First-principles data

We ran phonons alone in r2SCAN, at 300 K on NaCl-type InP and found that its electron λ_mfp (300 K, r2SCAN, any SOC correction applied) is 2.9 nm and its phonon-limited electrical resistivity at room temperature is 40.39 μΩ-cm. When Ni4Th3Ge4 in Immm is calculated with the Boltzmann equation for a metal (on r2SCAN's electron-phonon coupling, with PBEsol's spin-orbit correction), the electron λ_mfp (300 K, r2SCAN, any SOC correction applied) is 3.1 nm, the r2SCAN electron-phonon resistivity at room temperature, SOC-corrected where applicable is 83.39 μΩ-cm, the r2SCAN square-wire resistivity ρ (w = 8 nm, T = 300 K, any SOC correction included) is 96.1 μΩ-cm, the electron momentum relaxation time at room temperature (Drude model) is 7.2 fs, the maximum-to-minimum directional resistivity ratio from r2SCAN with any spin-orbit coupling correction is 1.32 and the ρph(300 K) along the best-conducting direction (r2SCAN, SOC-corrected where applicable) is 72.64 μΩ-cm. When TiSc2B4N in R-3m is calculated with phonons alone in r2SCAN, at 300 K, the electron λ_mfp (300 K, r2SCAN, any SOC correction applied) is 16.0 nm and the phonon-limited electrical resistivity at room temperature is 14.70 μΩ-cm. We ran the Boltzmann equation for a metal (on r2SCAN's electron-phonon coupling, with PBEsol's spin-orbit correction) on GaInHf4C2 in R3m and found that its electron λ_mfp (300 K, r2SCAN, any SOC correction applied) is 2.4 nm, its phonon-limited electrical resistivity at room temperature is 104.21 μΩ-cm, its r2SCAN square-wire resistivity ρ (w = 8 nm, T = 300 K, any SOC correction included) is 88.4 μΩ-cm, its r2SCAN Drude scattering time τ of electrons at room temperature, including any SOC correction is 4.5 fs, its maximum-to-minimum directional resistivity ratio from r2SCAN with any spin-orbit coupling correction is 7.24 and its ρph(300 K) along the best-conducting direction (r2SCAN, SOC-corrected where applicable) is 74.27 μΩ-cm.